Simulation summary

Task: estimate the DFT-r2SCAN result for an O atom (bonded to 2 Ga and 1 Zn at 1.83 to 2.07 Å) in InGaZnO4 in a low-density amorphous state at 4.75 g/cm³ (quenched structure 6, no defects) (remark: such values missed their lab check; a learned potential made the glass).
Answer: quadrupole coupling C_Q of ¹⁷O -4.98 MHz and field-gradient asymmetry η 0.86

Task: estimate the DFT-PBEsol result for the band of the Si-H stretch of SiH2 bonded to Cl and O (2 modes per cell) at the reacting site after the step O-H* + SiH2Cl2 → O-SiH2Cl* + HCl on hydroxylated α-Al2O3(0001) (15.3 bridging OH/nm²) (cell area 1.4 nm²) (remark: the product may have lower forms).
Answer: mean length of the stretching bonds 1.493 Å

Q: What does HSE06 ΔSCF give for a Si atom (bonded to 1 O at 1.64 Å and 3 Si at 2.30 to 2.38 Å; 3.7 Å from the defect's centre; 2.4 Å into the Si from the interface) at an N vacancy (charge +1; 1.0 Å into the amorphous Si4O5N2 from the interface) in a stack of (001)Si/Si4O5N2 structure (remark: atoms' shifts narrowly missed their lab check; one small model of the interface; atoms move off their sites; the frozen core made Si's shifts 12% too large in test molecules)?
A: The core-level Si 2p binding-energy shift (relative to the mean line inside the Si without the defect) is 1.08 eV.

Task: estimate the r²SCAN + one-dimensional multiphonon theory with HSE06 coupling result for the Ga_{i} defect in wurtzite GaN [P6_3mc, no. 186] (total magnetization (μB): 0 for q = +3, 1 for q = +2) (remark: from an extrapolated curve; near or past the s-wave limit, so it only shows fast capture; such values missed their lab check badly, and real capture can be far faster).
Answer: direct multiphonon capture cross-section at 300 K (electron capture at charge +3) 2.4e-12 cm²

Q: What does r²SCAN+rVV10 give for the reaction Si-N + H2O → Si-OH + H-N of one molecule with one Si-N bond in hydrogenated amorphous silicon carbonitride (SiCN:H) with 39% H (modelled as Si36N22C28H54) (at one 1.72 Å bond picked as typical, with the attacked Si bonded to 4 N, and the leaving N to 3 Si at angles of 120° and 127° to the bond) (remark: the glass is a bond-switching model; other bonds change too; the attacked bond doesn't fully break)?
A: The zero-point correction to the transition-state energy (relative to the free gas and the empty glass) is 0.01 eV and the zero-point correction to the reaction energy (from the free gas and the empty glass) is 0.16 eV.

Task: estimate the r²SCAN+rVV10 result for a surface Si atom (bonded to 4 Ni and Si, and to Ge of the adsorbate; 0.1 Å above the adsorbate-free surface's top heavy atom) beside reacted GeH4 (split into GeH3 (on Ni and Si) and H (on Si)) on clean NiSi(010) (Pnma setting, b the shortest axis) (θ = 0.89 nm⁻²) (remark: the thin slab distorts; the surface is metastable, as it has a lower form; other products may be lower).
Answer: shortest bond length Si-Ni 2.27 Å, longest bond length Si-Ni 2.65 Å, bond length Si-Si 2.48 Å and bond length Si-Ge (to the adsorbate) 2.38 Å

Q: What does r²SCAN on HSE06 geometries give for the O_{i} defect in polar orthorhombic HfO2 [Pca2_1, no. 29] (charge +1, spin 1/2, about C1 symmetry, nucleus: O with 4 Hf at 2.13 to 2.30 Å, 2.54 Å from the atom with the most spin) (remark: this charge is never the stable one; the electron may be partly the host's own; in a test radical the isotropic part was over 25% off the all-electron value)?
A: The isotropic ¹⁷O hyperfine coupling a is -4.46 MHz and the axial ¹⁷O hyperfine coupling b (A∥ = a + 2b) is -3.48 MHz.

Task: estimate the rev-vdW-DF2 result for the Ru(CH2CHCHCH2) + O → Ru(CH2CHCHCH) + OH reaction with all species adsorbed on Ru(0001) (remark: this method missed its lab check).
Answer: activation barrier from the separately adsorbed reactants 1.51 eV

Task: estimate the DD-PBE0 on HSE06 geometries result for S on Si's site next to interstitial O in diamond cubic Si [Fd-3m] (charge +1, spin 1/2, about C1 symmetry, nucleus: Si with 4 Si at 2.35 to 2.36 Å, 5.75 Å from the atom with the most spin).
Answer: net spin on the atom (in its Voronoi cell) 0.018 electrons

Task: estimate the r²SCAN+rVV10 result for H2 adsorbed on the amorphous SiO2 surface carrying 4.1 OH per square nanometre (non-dissociative adsorption, θ = 0.69 nm⁻²) (remark: one small patch, and a learned potential made the glass; the surface is metastable, as it has a lower form).
Answer: shortest nonbonded distance from adsorbate H to surface H 2.07 Å and largest change in H-H bond length on adsorption 0.006 Å

Q: What does harmonic transition-state theory on optB88-vdW//rev-vdW-DF2 give for HCHO* dissociation to HCO* + H* on Si-terminated IrSi(011) (cell axes ordered b < a < c) (remark: the same calculation in rev-vdW-DF2 missed its lab check on barriers)?
A: The log10 of the forward rate constant in s⁻¹ (200 °C) is 6.6, the log10 of the forward rate constant in s⁻¹ (300 °C) is 7.7, the log10 of the forward rate constant in s⁻¹ (400 °C) is 8.5, the log10 of the backward rate constant in s⁻¹ (300 °C, per site at unit coverages) is 8.5 and the log10 of the reaction probability per collision from the gas (300 °C) is 0.0.

Q: What does DFT-HSE06 give for a Si dangling bond with three Si back-bonds near the SiO2/Si0.75Ge0.25(001) interface, the Si0.75Ge0.25 strained to Si (0.8 Å into the Si0.75Ge0.25 from interface 2, total charge 0, reaction: Si-H → bare Si + H in a nearby bond) (remark: one path at one site in one model; more than one step, with one saddle converged; the products have a lower arrangement; this method missed its lab check)?
A: The reverse barrier is 0.54 eV.

Q: What does harmonic transition-state theory on r²SCAN+rVV10//rev-vdW-DF2 give for the reaction Ni(iPr-amd)2* → Ni(CH3CH(CH2)NC(CH3)NCH(CH3)CH3)(iPr-amd)* + H* on Al/Ni-terminated NiAl(110) precovered with 2.4 CH3 per nm² (1.64 nm² cell, iPr-amd: N,N'-diisopropylacetamidinate) (remark: the same calculation in rev-vdW-DF2 missed its lab check on clean surfaces' barriers; any barrier to entering the layer is left out; may be too fast, as any rise to the separated fragments isn't counted)?
A: The log10 of the reaction probability per collision from the gas (300 °C, if the layer doesn't block it) is -4.0.

Q: What does r²SCAN+rVV10//rev-vdW-DF2 give for the reaction Al(acac)I2* → Al(acac)I* + I* on Al/Rh-terminated RhAl(110) (acac: acetylacetonate) (remark: this method puts whole depositions too far uphill; an adsorbate has partly split; a pose with a barely broken bond is lower)?
A: The reaction energy (each species adsorbed separately) is 0.02 eV.

Task: estimate the transition-state theory on optB88-vdW//r²SCAN+rVV10 result for the reaction O-H* + Hf(NMe2)4 → O-Hf(NMe2)3* + HNMe2 (Hf(NMe2)4 = tetrakis(dimethylamido)hafnium) at a full inhibitor layer of butanethiol (bound by BuSH + OH* → C4H9S* + H2O; 5.7 per nm²), less one molecule per cell, on OH-terminated wz-CoO(0001), 5.7 bridge-bonded OH per nm², a model for cobalt's native oxide (1.40 nm² surface unit cell, gas-phase pressure of 10 Pa) (remark: not checked against measurements; from a constrained structure, not a true saddle; the final products' energy is unknown; this method nearly closes the oxide's gap; with estimated vibrations).
Answer: log10 of the net rate per site in s⁻¹, ignoring competing reactions (150 °C) -41.2, log10 of the net rate per site in s⁻¹, ignoring competing reactions (250 °C) -34.4 and log10 of the net rate per site in s⁻¹, ignoring competing reactions (350 °C) -29.7

Q: What does PBEsol ΔSCF on r²SCAN+rVV10 geometries give for a surface Cu atom (bonded to 9 Cu, and to C and Al of the adsorbate; 0.3 Å above the adsorbate-free surface's top heavy atom) beside intact adsorbed AlEt3 on uncovered (111) face of copper (θ = 1.14 nm⁻²) (remark: its lab check passed, but had no case like this)?
A: The core-level Cu 2p3/2 binding energy (from the Fermi level, calibrated to one measured line) is 932.79 eV and the core-level Cu 2p3/2 binding-energy shift (relative to the substrate's own line) is -0.02 eV.

Q: What does r²SCAN on HSE06 geometries give for the C_{i} defect in 2H-AlN (charge 0, spin 1, about Cs symmetry, nucleus: C with 1 N at 1.31 Å and 3 Al at 1.91 to 2.27 Å, part of the defect and with the most spin) (remark: the ground state is unsure)?
A: The net spin on the atom (in its Voronoi cell) is 0.801 electrons.

Task: estimate the transition-state theory on rev-vdW-DF2//r²SCAN+rVV10 result for MoO2Cl2 adsorbed on a full inhibitor layer of 1,2,4-triazole (bound by triazole + NH2* → C2H2N3* + NH3; 3.4 per nm²) on amorphous Si3N4 surface with 4.3 NH2 nm⁻² and 4.3 NH nm⁻² (1.16 nm² supercell) (remark: not checked against measurements; one patch of a glass that a learned potential made; the slab has a lower form; with estimated vibrations).
Answer: Arrhenius activation energy of molecular desorption (400 °C) 1.08 eV, log10 of the rate constant of molecular desorption in s⁻¹ (250 °C) 7.3, log10 of the rate constant of molecular desorption in s⁻¹ (400 °C) 9.7 and log10 of the rate constant of molecular desorption in s⁻¹ (550 °C) 11.1

Task: estimate the ωB97M-V//ωB97X-D3(BJ) result for gaseous BH(PH3) (name: hydrido(phosphine)boron).
Answer: B 2p share of the orbital emptied by vertical ionization 67 %, H 1s share of the orbital emptied by vertical ionization 17 %, P 3p share of the orbital emptied by vertical ionization 5 %, share of the orbital emptied by vertical ionization that lies outside the free atoms' occupied shells 11 % and root-mean-square radius of the orbital emptied by vertical ionization 1.6 Å

Task: estimate the RPBE on rescaled r²SCAN geometries (VASP) result for substitutional Ta on the Al sublattice at an anti-phase boundary on (111) in Al3Sc [Pm-3m, no. 221] (displacement vector 1/2[1-10]) (remark: not checked against measurements).
Answer: segregation energy (on the site nearest the fault plane, negative if bound) -0.155 eV and segregation energy (on the lowest site near the fault, negative if bound) -1.210 eV

Task: estimate the LAK on r²SCAN geometries result for an O atom (neighbours Ga at 1.81 Å (which has 4 O), Ga at 1.85 Å (3 O), Zn at 2.00 Å (4 O); 2.78 Å from the defect) at an O vacancy (charge +1; the missing O was bonded to 1 In, 2 Ga and 1 Zn; nearest metals Ga at 1.7 Å, Zn at 2.2 Å, In at 2.6 Å, Ga at 2.8 Å and Ga at 3.1 Å) in amorphous In-Ga-Zn-O (In:Ga:Zn = 1:3:6) (remark: a learned potential made the glass; this form is never the stable one in HSE06).
Answer: net s spin on the atom (in its PAW sphere) 0.004 electrons and net p spin on the atom (in its PAW sphere) 0.046 electrons

Q: What does transition-state theory on rev-vdW-DF2//r²SCAN+rVV10 give for the reaction Mo(NtBu)2(NMe2)2 → Mo(NtBu)(NMe2)2* + NtBu* (Mo(NtBu)2(NMe2)2 = bis(tert-butylimido)bis(dimethylamido)molybdenum) at a full inhibitor layer of bis(dimethylamino)dimethylsilane (bound by SiMe2(NMe2)2 → SiC6H17N2* + ½ H2; 2.0 per nm²) on clean (110) facet of Mo (1.54 nm² surface unit cell, gas-phase pressure of 10 Pa) (remark: not checked against measurements; from a constrained structure, not a true saddle; its electronic state is in doubt; with estimated vibrations)?
A: The log10 of the rate constant of the reaction from the adsorbed state in s⁻¹ (250 °C) is -51.2.

Q: What does DFT-PBEsol give for Sc4Ir7Si6 [Im-3m, no. 229] (r2SCAN-relaxed structure)?
A: The ballistic conductance per area (across the (001) plane) is 0.320 ×10¹⁵ S/m², the ballistic conductance per area (across the (110) plane) is 0.337 ×10¹⁵ S/m² and the ballistic conductance per area (across the (111) plane) is 0.344 ×10¹⁵ S/m².

Q: What does r²SCAN on r²SCAN+rVV10 geometries give for one Cl2 molecule in OSG (SiCOH) with two methyl groups per three Si atoms (modeled as Si27C18O45H54) (remark: not checked against measurements; the glass is a bond-switching model; for the intact gas, which may also react with the glass; in some cells a lower path may be missing, or the top is approximate, as no saddle converged, or what the saddle joins is unconfirmed)?
A: The barrier to permeation (highest point of the easiest path through the glass, relative to the free gas, median over 5 cells) is 0.71 eV and the barrier to diffusion (highest point of the easiest path through the glass, relative to the lowest site, median over 5 cells) is 0.85 eV.

Task: estimate the rev-vdW-DF2//r²SCAN+rVV10 result for the reaction Sc* + F* + HCl(g) → ScCl* + HF(g) at a top Sc atom (originally bonded to 5 F) on ScF3(100) at its fivefold site (1.62 nm² cell) (remark: not checked against measurements).
Answer: reaction energy of the ligand's uptake 0.13 eV

Q: What does scalar-relativistic r²SCAN give for the Sc + Zr system (two neutral atoms in free space) (lowest state found, E_int/V_nn, with V_nn the nuclear repulsion energy) (remark: not checked against measurements; r2SCAN's free Zr atom has a configuration that isn't the lowest in CCSD(T))?
A: The screening function (0.9 Å apart) is 0.0144, the screening function (1 Å apart) is 0.0102, the screening function (1.1 Å apart) is 0.00713, the screening function (1.2 Å apart) is 0.00500, the screening function (1.3 Å apart) is 0.00344 and the screening function (1.4 Å apart) is 0.00230.

Task: estimate the r²SCAN-D4//PBE0-D3(BJ) result for the gas-phase reaction SeMe(NHtBu) → SeMe + NHtBu (remark: not checked against measurements).
Answer: bond dissociation enthalpy at 298 K 207.9 kJ/mol

Q: What does PBE0-D3(BJ)//ωB97X-D3(BJ) give for the gas-phase dissociative electron attachment e⁻ + SnCl2(NEtMe) → SnCl(NEtMe) + Cl⁻ (remark: not checked against measurements)?
A: The thermochemical threshold energy at 0 K is -1.20 eV.

Task: estimate the DFT-r2SCAN result for an O atom (bonded to 4 In; 3.65 Å from the defect) (the higher in shift of 2 such) at an O vacancy (charge +2; the missing O was bonded to 3 In; nearest metals In at 2.2 Å, In at 2.6 Å, In at 2.7 Å, In at 3.4 Å and In at 3.7 Å) in amorphous In2O3 (remark: not checked against measurements; a learned potential made the glass; includes a lasting rearrangement of the glass; without the cell's charged background, about 0.2 eV higher per unit of positive charge; with the core hole its sign may differ).
Answer: initial-state O 1s binding-energy shift (relative to its element's mean in the defect-free film) 0.68 eV and initial-state O 1s binding-energy shift (relative to the same atom without the defect) 0.11 eV

Q: What does ωB97M-V//ωB97X-D3(BJ) give for the reaction CrO(OH)⁺(g) → CrO⁺(g) + OH(g) (remark: not checked against measurements; unsure, as CCSD(T) disagrees)?
A: The dissociation energy at 0 K is 3.79 eV.

Task: estimate the optB88-vdW//rev-vdW-DF2 result for the NCCN adsorbate on Ir(111) (remark: the same calculation in rev-vdW-DF2 missed its lab check).
Answer: formation energy (against NH3(g), CH4(g) and H2(g)) 5.14 eV

Task: estimate the binary-encounter-Bethe (BEB) theory on Hartree-Fock orbitals with an ωB97M-V threshold result for gaseous VS2 (name: vanadium disulfide) (remark: not checked against measurements; its ionization threshold is unsure; Hartree-Fock's electronic state may differ from DFT's).
Answer: total electron-impact ionization cross section at 10 eV 0.105 Å², total electron-impact ionization cross section at 12 eV 0.881 Å², total electron-impact ionization cross section at 15 eV 2.78 Å², total electron-impact ionization cross section at 20 eV 5.37 Å², total electron-impact ionization cross section at 30 eV 8.40 Å² and total electron-impact ionization cross section at 50 eV 10.4 Å²